cyclo[CCCHCHCH] adsorbed on Ru(10-11) by rev-vdW-DF2 → shortest interfacial C–Ru bond, adsorbate C to surface Ru 2.06 Å, longest intra-adsorbate C-C bond length 1.48 Å, longest carbon-hydrogen bond length in the adsorbate 1.10 Å
a-SiO₂ with a surface OH coverage of 4.1 per nm², reaction O-H* + Si3H8 → O-SiH(SiH3)2* + H2, 1.45 nm² surface unit cell by rev-vdW-DF2//r2SCAN+rVV10 (remark: not checked against measurements; one patch of a glass that a learned potential made; the slab has a lower form) → reaction energy before product desorption, relative to the separated reactants -1.02 eV, ΔEr for non-interacting reactants going to non-interacting products -0.97 eV, byproduct desorption energy, E_des 0.05 eV
clean Ge(111)-(2×2) adatom reconstruction, reaction GeH4(g) → GeH3* + H* (dissociative adsorption; GeH3 goes to the Ge rest atom and H to the Ge adatom) at an adatom and the nearest rest atom (bare Ge and bare Ge), surface cell area 1.66 nm² by RPBE//r2SCAN+rVV10 (remark: r2SCAN+rVV10 missed its lab check on barriers) → barrier height referenced to the adsorbed state 1.00 eV, ΔETS with reactants at infinite separation as reference 1.14 eV, activation energy for the back reaction 1.50 eV, ΔE‡_overall, largest rise from any state to a subsequent one 1.14 eV
Si(111) surface with each topmost Si atom bonded to one Cl atom, etch step (*Si)3SiCl + MeOH(g) → (*Si)3Si(OCH3) + HCl(g) (MeOH replacing Cl), 1.15 nm² supercell by HSE06-D3(BJ)//r2SCAN+rVV10 with a CCSD(T) cluster correction (remark: not checked against measurements) → E_ads = E(surface + reactant) − E(surface) − E(reactant) -0.18 eV, ΣE(isolated products) − ΣE(isolated reactants) 0.03 eV, ΔE (separated reactants → adsorbed products) -0.14 eV, energy required to desorb the volatile reaction product 0.17 eV